Crystal & Space group & Case & Functional & Remark & Result \\
\hline
In3AlAs4 & P-43m & Au on In's site, an ordered alloy & DD-RSH-CAM & spin-orbit coupling matters here, and is left out; less sure for a partly filled d or f shell; a charge may not be stable & E(-/2-) - E_VBM 1.00 eV; E_CBM - E(-/2-) 0.16 eV \\
wurtzite GaN & P63mc & Mg on Ga's site next to a vacancy of Ga, net spin 2 μB at charge 0 and 3 μB at charge -1, in a metastable form at charge 0 & HSE06 & may be a broken-symmetry spin state; the spin is unsure & E(0/-) - E_VBM 1.07 eV; E_CBM - E(0/-) 2.14 eV \\
an adatom of F on free-standing monolayer MoS2 (2H) under 4% biaxial tension & - & - & r²SCAN+rVV10 with spin–orbit coupling & a shallow level, mostly set by the cell's size; such values missed their lab check & E(+/0) - E_VBM 0.42 eV; E_CBM - E(+/0) 0.46 eV; (+1/0) charge transition level relative to the vacuum level -5.48 eV \\
Si & - & Pt_Si–H_i pair, most stable geometry for each charge state & r²SCAN & - & E(+/0) - E_VBM 0.17 eV; pressure coefficient of ε(+1/0) − E_V 0 meV/GPa; d[E_C − ε(+1/0)]/dP -18 meV/GPa \\